First-principles data

With PET-OMAD-S (machine-learned potential), we obtain for the (100) surface of Rh3BSn [I4/mcm] (11.4 Å film) a specific surface energy of 1.85 J/m². Calculations on the (10-10) surface of TiCoGe [P63mc] (3.4 Å film) with DFT (r2SCAN) yield a specific surface energy of 2.16 J/m². With DFT (PBEsol), we obtain for the Al2PdPt2Zr3Mg (0 1 0) surface [Amm2, orthorhombic] (thickness t = 18.6 Å) a specific surface energy of 2.20 J/m². With DFT (PBEsol), we obtain for the Sn3Si6C (0 1 0) surface [Imm2, orthorhombic] (thickness t = 5.9 Å) a specific surface energy of 0.99 J/m². Calculations on the BiAuBaSe3 (0 0 1) surface [P21/m, monoclinic] (thickness t = 9.1 Å) with hybrid DFT (HSE06) (remark: doubtful: it includes the strain energy of another functional's geometry) yield a specific surface energy of 0.24 J/m². With MEAM (force field), we obtain for the Al3Ni5 (1 0 0) surface [Pbam, orthorhombic] (thickness t = 7.4 Å) a specific surface energy of 1.92 J/m². With DFT (r2SCAN), we obtain for the AgMgP (1 1 0) surface [F-43m, cubic] (thickness t = 6.4 Å) a specific surface energy of 0.81 J/m². With PBEsol+SOC, we obtain for the SnCoRuMn (1 1 0) surface [F-43m, cubic] (thickness t = 4.3 Å) a specific surface energy of 1.84 J/m². Calculations on the PdTa3 (1 0 0) surface [Cmmm, orthorhombic] (thickness t = 10.3 Å) with DFT (r2SCAN) yield a specific surface energy of 2.74 J/m². Calculations on the Ta3Sc2C4 (0 0 1) surface [C2/m, monoclinic] (thickness t = 20.6 Å) with MACE-MPA-0 (machine-learned potential) yield a specific surface energy of 1.59 J/m². With EAM (force field), we obtain for the (11-20) surface of CoAl [P3m1] (8.0 Å film) a specific surface energy of 2.43 J/m². With r2SCAN+rVV10, we obtain for the TiCdInCl6 (11-20) surface [P312, trigonal] (thickness t = 13.2 Å) (remark: doubtful: it includes the strain energy of another functional's geometry) a specific surface energy of 0.22 J/m². Calculations on the Bi2Te2Se (0 1 0) surface [P21/m, monoclinic] (thickness t = 6.5 Å) with TM (remark: doubtful: it includes the strain energy of another functional's geometry) yield a specific surface energy of 0.38 J/m². With DFT (r2SCAN), we obtain for the (101) surface of PtAl4Ge [P4/mmm] (6.9 Å film) a specific surface energy of 0.97 J/m². With mBEEF, we obtain for a (0 1 0) slab of CoPS (cobalt phosphosulphide) [Pmn21, orthorhombic] (thickness t = 8.7 Å) (remark: doubtful: it includes the strain energy of another functional's geometry) a specific surface energy of 1.49 J/m². With HISS, we obtain for the SnInCu6 (11-20) surface [P-6m2, hexagonal] (thickness t = 10.9 Å) (remark: doubtful: it includes the strain energy of another functional's geometry) a specific surface energy of 1.19 J/m². With hybrid DFT (HSE06), we obtain for the FeCrNbTa (1 1 0) surface [P4mm, tetragonal] (thickness t = 4.3 Å) (remark: doubtful: it includes the strain energy of another functional's geometry) a specific surface energy of 2.25 J/m². Calculations on the (010) surface of In3SbS6 [P21/m] (7.7 Å film) with MACE-MPA-0 (machine-learned potential) yield a specific surface energy of 0.23 J/m². Calculations on the CuTi4Si4 (0 1 0) surface [C2/m, monoclinic] (thickness t = 5.4 Å) with DFT (r2SCAN) yield a specific surface energy of 2.50 J/m². Calculations on a (0 0 1) slab of Nb (niobium metal) [Cccm, orthorhombic] (thickness t = 7.2 Å) with EAM (force field) yield a specific surface energy of 1.82 J/m². Experimentally, Nb (Im-3m) has a mean surface energy of 2.1 J/m² (high temperature, near melting point). With DFT (r2SCAN), we obtain for the Mo2HfN3 (10-10) surface [P6322, hexagonal] (thickness t = 13.0 Å) a specific surface energy of 2.46 J/m². With DFT (r2SCAN), we obtain for the AmRbO2F2 (11-20) surface [R-3m, rhombohedral] (thickness t = 4.2 Å) a specific surface energy of 0.26 J/m². With hybrid DFT (HSE06), we obtain for the RhSr3N3 (0001) surface [P63/m, hexagonal] (thickness t = 7.9 Å) (remark: doubtful: it includes the strain energy of another functional's geometry) a specific surface energy of 0.79 J/m². With DFT (r2SCAN), we obtain for the Pt6Ba2GeAs (11-20) surface [R-3m, rhombohedral] (thickness t = 10.0 Å) a specific surface energy of 0.89 J/m².